Simulation summary

Crystal & System & Functional & Remark & Interatomic C-Zr distance in the activated complex (bond made by the reaction) [angstrom] & Interatomic Si-F distance in the activated complex (bond made by the reaction) [angstrom] & Silicon-carbon distance in the transition-state geometry, for the bond that breaks [angstrom] & Fluorine-zirconium distance in the transition-state geometry, for the bond that breaks [angstrom] & Lower bound on the imaginary frequency of the transition state [1/cm] \\
\hline
amorphous form of ZrF$_4$ & ligand transfer F* + Si(CH3)4 → CH3* + SiF(CH3)3, which hands CH3 to a top Zr atom (originally bonded to 6 F), 1.39 nm² surface cell & r²SCAN+rVV10 & one site of one small amorphous model & 2.31 & 1.95 & 2.50 & 2.06 & 215 \\